Compound  Symmetry  System  Theory  Result
Ba3SrIrO6  R-3c  193Ir Mössbauer spectrum  r²SCAN  quadrupole splitting ΔE$_{Q}$ of Ir -4.60 mm/s; electric field gradient V$_{zz}$ at Ir -29.1 ×10²¹ V/m²; quadrupole asymmetry parameter for iridium 0.40
Ti3CrIn2C2  P3m1  -  r2SCAN + spin-orbit coupling  m$_{L}$(Cr) with spins along the c direction -0.012 Bohr magnetons; m$_{L}$(Cr) with spins along the a direction -0.016 Bohr magnetons
BaAu$_{2}$SnS$_{4}$  C222$_{1}$  -  HSE06 + spin-orbit coupling  intrinsic thermopower at 600 K with a scattering rate proportional to the density of states -328 μV/K
CaIr$_{2}$Al$_{3}$  Cmcm  -  r²SCAN  unsigned quadrupole coupling constant (QCC) of Ir 606 MHz; highest NQR transition frequency for Ir 303 MHz
Hf$_{5}$Fe$_{3}$  P4/mmm  -  r2SCAN + spin-orbit coupling  E$_{MCA}$ 1.9 meV per magnetic atom; anisotropy field B$_{a}$ 51 T
Li2CeBiSe4  P2/m  -  r²SCAN  cohesive energy (E$_{coh}$) 3.81 eV/atom; mass per unit volume 5.66 g/cm3
Rb$_{6}$I$_{5}$  C2/m  -  r2SCAN+rVV10  electron effective mass m$_{e}$* at 2° from a 1.3 m_e; electron effective mass along a direction 2° from the reciprocal axis c* 2.6 m_e; m$_{e}$* along b 3.5 m_e
SrMg$_{2}$Ir  Cmcm  193Ir Mössbauer resonance  r²SCAN  quadrupole splitting ΔE$_{Q}$ of Ir 1.22 mm/s; electric field gradient V$_{zz}$ at Ir 7.02 ×10²¹ V/m²; quadrupole asymmetry parameter for iridium 0.89